Simulation summary

Compound	Space group	Theory	Bulk modulus B0 [GPa]
Ge1 Mn8	Fmmm, No. 69	r²SCAN+rVV10	71